compound & symmetry & functional & maximum spin moment within an atomic sphere [μB] \\
\hline
PdTaTi$_3$ & C2/m, no. 12 & r2SCAN meta-GGA & 0.47 \\